crystal	functional	remark	thermochemical threshold energy at 0 K [eV]
gas-phase dissociative ionization e⁻ + Mg(NH2)(NEtMe) → Mg(NEtMe) + NH2⁺ + 2 e⁻	r²SCAN-D4//ωB97X-D3(BJ)	not checked against measurements	14.44
the gas-phase ion-pair formation e⁻ + Rh(allyl)2 → Rh(allyl)⁺ + allyl⁻ + e⁻	r²SCAN-D4//ωB97X-D3(BJ)	not checked against measurements	9.23